Calculated properties

Task: estimate the B2GP-PLYP-D3(BJ)//ωB97X-D3(BJ) result for the gas-phase ion-pair formation e⁻ + MoMeCl2 → MoMeCl⁺ + Cl⁻ + e⁻ (remark: not checked against measurements).
Answer: thermodynamic energy threshold E_thr at 0 K 8.61 eV

Task: estimate the rev-vdW-DF2 result for β-MoB2 [R-3m] (remark: not checked against measurements).
Answer: free energy of formation at 200 °C from harmonic phonons -0.450 eV atom⁻¹, free energy of formation at 300 °C from harmonic phonons -0.450 eV atom⁻¹ and free energy of formation at 400 °C from harmonic phonons -0.449 eV atom⁻¹